Calculated properties

Formula & System & Functional & Remark & Result \\
\hline
oxygen interstitial close to the amorphous HfO$_{2}$/amorphous SiO$_{2}$ interface & host a-SiO$_{2}$, depth from interface 1: 4.0 Å, bonded neighbors: 2 O at q = +2, 3 Hf at q = -2 & TASK & one site in one model; the defect moves or rebonds away from this site; its depth differs with its charge; the same calculation in HSE06 missed its lab check & trap energy E$_{T}$ − E$_{V}$ for the +1/0 transition, with respect to the a-HfO$_{2}$ valence band 0.51 eV \\
interstitial H near the interface of amorphous HfO2 on monolayer WS2 & 6.0 Å into the amorphous HfO2 from interface 1, bonded to 1 O at charge +1, bonded to 2 Hf at charge -1 & HSE06+D3(BJ) & one site in one model; one charge is only metastable; not converged with the cell's size; its depth differs with its charge; this method missed its lab check & trap energy E$_{T}$ − E$_{V}$ for the +1/-1 transition, with respect to the a-HfO$_{2}$ valence band 4.12 eV; (+1/-1) charge transition level below the CBM of amorphous HfO$_{2}$ 1.44 eV \\
interstitial O near the interface of amorphous HfO2 on amorphous Al2O3 & 1.5 Å into the amorphous Al2O3 from interface 1, bonded to 2 O at charge +2, bonded to 2 Al + 1 Hf at charge -2 & DFT-r2SCAN & one site in one model; a metastable level in HSE06; not converged with the cell's size; the same calculation in HSE06 missed its lab check & trap energy E$_{T}$ − E$_{V}$ for the 0/-1 transition, with respect to the a-HfO$_{2}$ valence band 1.70 eV \\
interface-adjacent O interstitial in the HfO$_{2}$/GaN(0001) heterostructure & 3.3 Å into the GaN from interface 1, the Ga face, (0001), of GaN against HfO2, bonded to 4 Ga at charge +2, bonded to 2 Ga + 1 N at charge 0 & DFT-HSE06 & one site in one model; includes a wider rearrangement of the stack; the defect moves or rebonds away from this site; this method missed its lab check & trap energy E$_{T}$ − E$_{V}$ for the +1/0 transition, with respect to the a-HfO$_{2}$ valence band 2.55 eV; (+1/0) charge transition level below the CBM of amorphous HfO$_{2}$ 3.00 eV \\
germanium monovacancy near the interface of HfO$_{2}$ with the (001) face of germanium & site coordinated to 4 Ge in the Ge layer, 1.8 Å below its upper (001) interface with HfO$_{2}$ (interface 1) & DFT-HSE06 & one site in one model; one charge is only metastable; the defect moves or rebonds away from this site; includes a wider rearrangement of the stack; not converged with the cell's size; this method missed its lab check & trap energy E$_{T}$ − E$_{V}$ for the +2/-2 transition, with respect to the a-HfO$_{2}$ valence band 2.74 eV; (+2/-2) charge transition level below the CBM of amorphous HfO$_{2}$ 2.81 eV \\